Calculated properties

Crystal; Symmetry; Theory; Result; measured
LiYC6Te2; P21/m; r2SCAN+rVV10; "density ρ 4.05 g/cm3; decomposition energy ΔEd (compound minus competing phases) 49 meV/atom; atomization energy per atom 6.29 eV atom⁻¹; D(EF) 0.01 per eV per atom"; -
Ra7Ba25O32; Pm-3m; r²SCAN; "density ρ 6.58 g/cm3; decomposition energy ΔEd (compound minus competing phases) 7 meV/atom; atomization energy per atom 5.08 eV atom⁻¹"; -
Pt4CdGa4Si3 (platinum cadmium gallium silicide); R3m, no. 160; r²SCAN; "density ρ 9.91 g/cm3; decomposition energy ΔEd (compound minus competing phases) 36 meV/atom; atomization energy per atom 4.61 eV atom⁻¹; D(EF) 0.30 per eV per atom"; -
CdAl2O4 (cadmium aluminum oxide); R-3m, no. 166; r²SCAN; "density ρ 4.98 g/cm3; decomposition energy ΔEd (compound minus competing phases) 196 meV/atom; atomization energy per atom 5.32 eV atom⁻¹"; -
NdMg35B72 (neodymium magnesium boride); P6/mmm, no. 191; r²SCAN; "density ρ 2.82 g/cm3; D(EF) 0.228 per eV per atom"; -
CsAlTaSi2N5; Cm, no. 8; r²SCAN; "density ρ 3.59 g/cm3; decomposition energy ΔEd (compound minus competing phases) 78 meV/atom; atomization energy per atom 5.73 eV atom⁻¹; D(EF) 0.15 per eV per atom"; -
BaSrSmGaS5; Ima2, no. 46; r²SCAN; "density ρ 4.64 g/cm3; decomposition energy ΔEd (compound minus competing phases) 36 meV/atom"; -
HfTi2WC4 (hafnium titanium tungsten carbide); P6_3/mmc, no. 194; r²SCAN; "density ρ 9.82 g/cm3; decomposition energy ΔEd (compound minus competing phases) 40 meV/atom; atomization energy per atom 7.56 eV atom⁻¹; D(EF) 0.05 per eV per atom"; -
manganosite (MnO); -; r²SCAN; "density ρ 5.48 g/cm3; decomposition energy ΔEd (compound minus competing phases) 37 meV/atom; atomization energy per atom 4.90 eV atom⁻¹"; density = 5.44 g/cm³ (given as specific gravity), cohesive energy = 4.75 eV per atom (rock-salt)
Zr2CTe2; P-3m1, no. 164; r²SCAN; "density ρ 6.55 g/cm3; atomization energy per atom 5.61 eV atom⁻¹; D(EF) 0.651 per eV per atom"; -
Y6CdTcSi8O28; P1, no. 1; r²SCAN; "density ρ 4.26 g/cm3; decomposition energy ΔEd (compound minus competing phases) 40 meV/atom; atomization energy per atom 6.56 eV atom⁻¹"; -
2H-Ag; -; r2SCAN+rVV10; "density ρ 10.56 g/cm3; decomposition energy ΔEd (compound minus competing phases) 5 meV/atom; atomization energy per atom 3.16 eV atom⁻¹; D(EF) 0.27 per eV per atom"; "Ag (Fm-3m): density = 10.53 g/cm³ (cast); Ag (fcc, Fm-3m): cohesive energy = 284.6 kJ/mol"
IrPt5Ge3 (iridium platinum germanide); I-4m2, no. 119; r²SCAN; "density ρ 15.67 g/cm3; decomposition energy ΔEd (compound minus competing phases) 10 meV/atom; atomization energy per atom 5.61 eV atom⁻¹; D(EF) 0.27 per eV per atom"; -
NiNbO4; P-1; r²SCAN; "density ρ 5.73 g/cm3; decomposition energy ΔEd (compound minus competing phases) 72 meV/atom; atomization energy per atom 5.81 eV atom⁻¹"; -
HfV2N3 (hafnium vanadium nitride); C2/m, no. 12; r²SCAN; "density ρ 8.81 g/cm3; atomization energy per atom 6.51 eV atom⁻¹; D(EF) 0.193 per eV per atom"; -
NaIn2SbN4; Pmn2_1, no. 31; r2SCAN+rVV10; "density ρ 5.81 g/cm3; decomposition energy ΔEd (compound minus competing phases) 155 meV/atom; atomization energy per atom 3.61 eV atom⁻¹"; -